Formula	Symmetry	Case	Method	Remark	Result
fluorite-type NpH2	-	-	HSE06 hybrid DFT	not the ground state	theoretical band-gap energy 0.0 eV
ordered Ga0.6Al0.4P0.4As0.6	No. 8	Pb_Al defect (site 2 of 2), on 1 of 6 sublattice sites	DFT-LDA	doubtful: it includes the strain energy of another functional's geometry	ΔE_sub 2.4 eV
ordered In0.75Ga0.25As	No. 156	Ga_In (q = 0) defect (site 2 of 3), 32-atom supercell, referenced to the pure elements	r2SCAN+SOC	doubtful: it includes the strain energy of another functional's geometry	ΔEf 0.0 eV
SnGe4SiN8	I-4	neutral Ge vacancy, 28-atom cell, from the pure elements	r2SCAN meta-GGA	-	ΔEf 7.7 eV
Ba3FeRuO8	No. 160	-	HSE06 hybrid DFT	-	theoretical band-gap energy 0.0 eV
CaZrIr2	No. 123	-	PET-OMAD-S (machine-learned potential)	-	wavenumber of the lowest-lying optical phonon at the Brillouin zone centre (negative if imaginary) 90.08 1/cm
ordered In0.75Al0.25As0.75Sb0.25	No. 25	V_In (q = 0) defect (next to 3 As and 1 Sb), 32-atom supercell, referenced to the pure elements	MACE-MPA-0 (machine-learned potential)	-	ΔEf 1.6 eV
(11-20) RbLi2InCl6 surface	No. 148	6.4 Å thick layer	HSEsol+SOC	-	theoretical band-gap energy 4.7 eV